{"formula": "half-Heusler PdMgSb", "sg": "F-43m, no. 216", "case": "(110) surface plane, thickness t = 11.1 Å", "xc": "vdW-DF2", "work function [eV]": 4.33}
{"formula": "Zn5Cu4Rh", "sg": "P4/mmm, no. 123", "case": "(110) surface plane, thickness t = 8.3 Å", "xc": "PBEsol", "work function [eV]": 4.77}
{"formula": "AlLa3O", "sg": "Cmcm, no. 63", "case": "(100) surface plane, thickness t = 5.7 Å", "xc": "r²SCAN", "work function [eV]": 2.36}
{"formula": "Zn8PdCa3", "sg": "C2/m, no. 12", "case": "(100) surface plane, thickness t = 13.1 Å", "xc": "PBEsol", "work function [eV]": 3.35}
{"formula": "Ta2WMn", "case": "(100) film, about 9 Å thick ({110} on the underlying cubic axes), with Re for the outermost Mn", "xc": "HSE06", "work function [eV]": 4.92}
{"formula": "CrB-type scandium monosilicide", "case": "(100) surface plane, thickness t = 7.9 Å", "xc": "HSE06", "work function [eV]": 4.06}
{"formula": "K6AsBi", "sg": "P-6m2, no. 187", "case": "(11-20) surface plane, thickness t = 8.9 Å", "xc": "PBEsol", "remark": "doubtful", "work function [eV]": 2.71}
{"formula": "PdTiP", "sg": "Pnma, no. 62", "case": "(001) surface plane, thickness t = 3.6 Å", "xc": "HSE12s", "work function [eV]": 3.26}
{"formula": "Ru2LaB2", "case": "(010)-cut slab, thickness of about 9 Å, with substitution of the outermost La by Y", "xc": "PBEsol", "work function [eV]": 4.30}
{"formula": "WTa2B2", "sg": "P4/mbm, no. 127", "case": "(100) surface plane, thickness t = 18.2 Å", "xc": "r²SCAN", "work function [eV]": 4.29}
{"formula": "In6Pt4Ba", "sg": "I-42m, no. 121", "case": "(001) surface plane, thickness t = 10.0 Å", "xc": "PBEsol", "work function [eV]": 4.16}
{"formula": "CuPt5", "sg": "C2/m, no. 12", "case": "(100) surface plane, thickness t = 11.6 Å", "xc": "r2SCAN+SOC", "work function [eV]": 5.73}
{"formula": "Ir2BaAs2", "sg": "I4/mmm, no. 139", "case": "(100) surface plane, thickness t = 4.0 Å", "xc": "LDA", "work function [eV]": 4.57}
{"formula": "Rh2KAs2", "sg": "I4/mmm, no. 139", "case": "(100) surface plane, thickness t = 7.9 Å", "xc": "r2SCAN+SOC", "work function [eV]": 4.16}
{"formula": "Cu4Au5", "sg": "I4/mmm, no. 139", "case": "(001) surface plane, thickness t = 5.5 Å", "xc": "PBEsol", "remark": "doubtful: the k-mesh, or the interpolation on it, may be too coarse", "work function [eV]": 4.90}
{"formula": "Ga5Co2Sr", "sg": "Immm, no. 71", "case": "(100) surface plane, thickness t = 7.9 Å", "xc": "HSE06", "work function [eV]": 4.15}
{"formula": "Fe4Ir", "sg": "I4/m", "case": "(110) surface, 4.6 Å film", "xc": "HSE06", "work function [eV]": 3.70}
{"formula": "SnGa5Ti4", "sg": "P4/m, no. 83", "case": "(110) surface plane, thickness t = 4.5 Å", "xc": "r²SCAN", "work function [eV]": 3.70}
{"formula": "Pd3Ag4", "sg": "Immm", "case": "(100) surface, 7.0 Å film", "xc": "WC", "work function [eV]": 4.45}
{"formula": "MoCo2Al", "sg": "P4/mmm", "case": "(110) surface, 9.5 Å film", "xc": "PBEsol", "work function [eV]": 4.68}
{"formula": "CuAgLa2", "sg": "Pmc21, no. 26", "case": "(110) surface plane, thickness t = 3.7 Å", "xc": "BEEF-vdW", "work function [eV]": 3.62}
{"formula": "Ni2PtCo3Fe4", "sg": "P4mm, no. 99", "case": "(110) surface plane, thickness t = 6.0 Å", "xc": "PBEsol", "work function [eV]": 5.04}
{"formula": "Ca2GaAl2", "sg": "C2/m", "case": "(010) surface, 8.9 Å film", "xc": "LDA", "work function [eV]": 3.53}
{"formula": "TiCoNiZn", "sg": "F-43m", "case": "(110) surface, 4.1 Å film", "xc": "HSE06", "remark": "doubtful", "work function [eV]": 4.20}
{"formula": "GaInAs2", "sg": "R-3m, no. 166", "case": "(11-20) surface plane, thickness t = 5.8 Å", "xc": "PBEsol", "work function [eV]": 4.34}
{"formula": "RhIr2Sc4", "sg": "R-3m, no. 166", "case": "(0001) surface plane, thickness t = 21.9 Å", "xc": "OFR2", "work function [eV]": 2.83}
{"formula": "IrMnHf2", "sg": "P4/mmm, no. 123", "case": "(110) surface plane, thickness t = 11.2 Å", "xc": "BEEF-vdW", "work function [eV]": 4.37}
{"formula": "Sc3SiTe2", "sg": "C2/m, no. 12", "case": "(010) surface plane, thickness t = 6.0 Å", "xc": "r2SCAN+SOC", "work function [eV]": 3.72}
{"formula": "fcc platinum", "case": "(311) surface plane, thickness t = 9.5 Å", "xc": "r2SCAN+SOC", "work function [eV]": 5.56, "expt.": "Pt (Fm-3m): work function 5.3 eV (electrode metal)"}
{"formula": "Zr2NiZn3", "case": "(10-10) film, about 9 Å thick (on the ordered crystal's own axes), with Hg for the outermost Zn", "xc": "HSE12", "remark": "doubtful", "work function [eV]": 3.76}
{"formula": "SnPt5", "sg": "C2/m, no. 12", "case": "(100) surface plane, thickness t = 16.7 Å", "xc": "r²SCAN", "work function [eV]": 5.06}
{"formula": "Zn4Pd5Zr", "sg": "P4/mmm, no. 123", "case": "(101) surface plane, thickness t = 11.8 Å", "xc": "HSE06", "remark": "doubtful", "work function [eV]": 4.10}